Simulation summary

formula  space group  system  functional  remark  electron effective mass [m0]
PbSnSSe  Amm2, no. 38  [100] axis strained uniaxially by -1%  GLLB-SC  -  0.23
Pd₃P₂S₈  P3̄m1, no. 164  [11̄00] axis strained uniaxially by -3%  rev-vdW-DF2  -  0.96
RbMnSb  P4/nmm  +3% biaxial strain in the (001) plane, other dimensions held  DFT-PBEsol  doubtful  1.61
K₂BiNbO₆  Fm3̄m, no. 225  -  DFT-PBEsol  -  0.26
InGaAlP₃  P3m1, no. 156  -  DFT-PBEsol  -  0.12
ordered Cd₀.₅Mg₀.₅Te  P3m1, no. 156  +1.6% (0001) biaxial strain  PBE+D3(BJ)  -  0.12
smithsonite (ZnCO₃)  -  (0001)-plane biaxial strain: +1.5%, cell clamped out of plane  DFT-PBEsol  -  0.64
GaAlN2  P3m1  +1.5% biaxial strain in the (11-20) plane  DFT-PBEsol  -  0.22
ordered InCl₀.₅I₀.₅  P4/mmm, no. 123  -  DFT (r2SCAN)  -  0.37
La₄Y₂O₉  C2/m, no. 12  -  RPBE  -  1.50
ZrSi₃O₈  P4̄m2, no. 115  -  rSCAN  -  0.73
CsBaBr3  Pnma  -  LAK  -  0.39
GaAlO3  R3c  +1% biaxial strain in the (0001) plane  DFT (LDA)  -  0.34
Rb₂Se₃  Cmc2₁, no. 36  -  RPBE  -  0.49
ordered WS₁.₅Se₀.₅  -  sheet, biaxial in-plane strain ε = +2%  GFN1-xTB (tight binding)  -  0.38
ordered PbHf₀.₅Zr₀.₅O₃  P4/mmm, no. 123  -  LAK  doubtful  0.30